{"formula": "C6H8N3O2⁻ binding to [In(H2O)6]³⁺ in water to give [In(C6H8N3O2)(H2O)3]²⁺ with release of 3 H2O", "case": "ligand, in any protonation state: L-histidinate", "xc": "r2SCAN-D4/SMD//B3LYP-D4 with no outer waters", "remark": "the same calculation in ωB97M-V/SMD missed its lab check; the method's mean absolute error on like measurements is 8.8 log units", "log K for binding at 25 °C": 25.8}
{"formula": "(0001) surface of β-Si3N4 with 6.0 OH and 6.0 NH groups per square nanometre", "case": "reaction N-H* + Ru(EtCp)(NC4H4) → N-Ru(EtCp)* + pyrrole (Ru(EtCp)(NC4H4) = (ethylcyclopentadienyl)(pyrrolyl)ruthenium), 1.50 nm² cell", "xc": "r2SCAN+rVV10", "remark": "this method missed its lab check on barriers; a higher saddle may lie on the way; other bonds change too; the saddle may be that of another motion; the slab has a lower form", "ΔE‡ (from the adsorbed state) [eV]": 1.56, "apparent activation energy relative to the separated reactants [eV]": 0.50}